{"formula": "Tm-Au compound TmAu3", "sg": "#59", "xc": "r2SCAN, with a core hole", "average Au 4f7/2 binding energy (core-hole method) [eV]": 84.42, "range of Au 4f7/2 core-level binding energies across sites [eV]": 0.05}